Task: estimate the DFT-PBEsol result for the band of the rock of CH3 bonded to C (mixed with the rock of CH3 bonded to N; the lower in wavenumber of 2 such; one mode per cell) at the reacting site after the step O-H* + (O)2Hf(NEtMe)2* → (O)3Hf(NEtMe)* + HNEtMe (earlier: Hf(NEtMe)4 binds at O-H and loses NEtMe as HNEtMe, then the grafted group loses NEtMe as HNEtMe to another O-H) on amorphous SiO2 with 4.1 OH/nm² (1.5 nm² surface cell) (remark: not checked against measurements; one small patch, and a learned potential made the glass; the product may have lower forms).
Answer: IR intensity per cell from the dynamic dipole normal to the surface 40 km/mol